* cobalt vanadium oxide (CoVO4) (Cmcm, orthorhombic), (110) surface, 13.5 Å thin film: r2SCAN largest local spin magnetic moment μ_spin 2.984 μ_B
* intermetallic Sc4Ag2ZnGa (R-3m, rhombohedral): r2SCAN+SOC calculated Eg 0.00 eV
* tin cadmium mercury selenide (SnCdHg2Se4) (I-42m, tetragonal): SCAN (remark: doubtful: it includes the strain energy of another functional's geometry) formation energy per atom -0.27 eV per atom
* cesium palladium hydride (Cs2PdH2) (Pnnm, orthorhombic), (001) surface, 10.8 Å thin film: optB88-vdW calculated Eg 1.49 eV
* intermetallic BaSr3Zn2 (C2/m, monoclinic): PBEsol density of electronic states g(E) within roughly 0.4 eV on either side of the Fermi level 1.248 states/eV per atom, Hill shear modulus 6.59 GPa, Young's modulus E in the Hill approximation 17.25 GPa, Poisson's ratio (Voigt–Reuss–Hill average) 0.310, polycrystalline longitudinal sound velocity 2.539 km s⁻¹, speed of sound (shear waves, polycrystal) 1.333 km s⁻¹
* ZnCd4SSe4 (R3m, rhombohedral), (11-20) surface, 8.4 Å thin film: HISS (remark: doubtful: it includes the strain energy of another functional's geometry) surface formation energy 0.35 J/m2
* intermetallic Fe3Pt2Pd (P4/mmm, tetragonal): PBEsol V/N 13.3 Å³/atom
* hafnium zinc nitride (Hf3Zn3N) (Fd-3m, cubic), Pb(Hf) defect, 1/12 substitution: r2SCAN+SOC density of electronic states g(E) within roughly 0.4 eV on either side of the Fermi level 0.529 states/eV per atom
* palladium rhodium selenide (PdRh2Se4) (Fd-3m, cubic): SevenNet-l3i5 (machine-learned potential) formation energy per atom -0.40 eV per atom
* magnesium beryllium telluride (MgBe2Te3) (Cc, monoclinic), (010) surface, 12.6 Å thin film: r2SCAN E_vac − E_VBM 5.55 eV
* gallium tin iodide (Ga2SnI6) (R3, rhombohedral): HSE06+D3 CBM effective mass 0.51 m_0
* bismuth aluminum oxide (BiAlO3), (001)-oriented film, slab thickness of about 10 Å, indexed in the ordered cell, Bi atoms nearest the surface replaced with Y: mBEEF calculated lowest direct bandgap 3.584 eV
* cadmium zinc sulfide (Cd4Zn3S7) (Imm2, orthorhombic), P(S) defect (site 4 of 7), 1/14 substitution: GAM (remark: doubtful: it includes the strain energy of another functional's geometry) energy of substitution 2.50 eV
* titanium manganese sulfide (TiMn2S6), atomically thin sheet: HSE06 E_vac − E_VBM 6.07 eV
* rubidium palladium phosphide (Rb2PdP2) (Cmcm, orthorhombic), P(i)^0 defect, 30-atom simulation cell: LDA calculated gap between the highest occupied and lowest unoccupied levels 0.131 eV
* Cu6InO8Cl (Fm-3m), neutral In interstitial, 32-atom cell: HSE06 density of electronic states g(E) within roughly 0.4 eV on either side of the Fermi level 0.272 states/eV per atom
* FeSrO2Cl (C2/m, monoclinic): PBEsol (remark: not the ground state) polycrystalline longitudinal sound velocity 4.777 km s⁻¹, speed of sound (shear waves, polycrystal) 2.408 km s⁻¹, θD from the mean sound velocity 311.1 K
* Hg3Pd6Mg3La2Sr (F222, orthorhombic): r2SCAN formation energy per atom -0.63 eV per atom
* intermetallic VMnRuZn (F-43m, cubic), Ni(Ru) defect, 1/8 substitution: SevenNet-0 (machine-learned potential) energy of substitution -0.03 eV
* zirconium titanium molybdenum carbide (Zr3TiMoC5) (Cm, monoclinic), Ti(Zr)^0 defect (site 3 of 3), 30-atom simulation cell: r2SCAN (remark: doubtful: the cells may differ in a second way, such as a distortion that only some of them made, so their differences needn't come from the stated change) density of electronic states g(E) within roughly 0.4 eV on either side of the Fermi level 0.202 states/eV per atom
* FeCoSn2 (P4/mmm): PBEsol+DMFT maximum dynamically screened moment of a d shell in the paramagnetic state 0.984 μ_B, maximum instantaneous local moment of a d shell 1.876 μ_B, mass enhancement m*/m 2.419
* intermetallic AgCu3Ni2Sn2 (C2/m, monoclinic): r2SCAN V/N 14.3 Å³/atom
* titanium selenide (Ti3Se5) (P-1, triclinic), V(Ti)^0 defect (site 4 of 4), 32-atom simulation cell: r2SCAN density of electronic states g(E) within roughly 0.4 eV on either side of the Fermi level 0.489 states/eV per atom
* intermetallic VMo2 (C2/m, monoclinic), (001) surface, 17.4 Å thin film: HSE06 work function φ 4.62 eV
* Cd2SeS (Cmmm, orthorhombic): HSE06 V/N 28.6 Å³/atom
* Zr6FeCo5 (Cmmm), (010) surface, 13.3 Å film: HSE06 work function φ 3.91 eV
* intermetallic BaCuSn (P-6m2, hexagonal), Co(Cu) defect, 1/8 substitution: PBEsol+DMFT maximum dynamically screened moment of a d shell in the paramagnetic state 1.227 μ_B, maximum instantaneous local moment of a d shell 1.657 μ_B
* V2Nb2CN3 (P3m1, trigonal): PBEsol+DMFT maximum dynamically screened moment of a d shell in the paramagnetic state 0.144 μ_B, maximum instantaneous local moment of a d shell 1.733 μ_B, mass enhancement m*/m 1.192
* intermetallic Pd14AuBi (P4/mmm, tetragonal), H(i)^0 defect, relative to the pure elements, supercell of 32 atoms: r2SCAN+SOC ΔEf -0.14 eV
* V3SiC (Cmcm, orthorhombic): HSE06 (remark: doubtful: it includes the strain energy of another functional's geometry) formation energy per atom -0.70 eV per atom
* Al4AsP3 (Pm-3m): r2SCAN alloy formation enthalpy from the Fm-3m parent compounds AlAs and AlP 14.19 meV per atom
* LaRuFeSi2 (I-4m2): PBEsol+DMFT calculated Eg 0.00 eV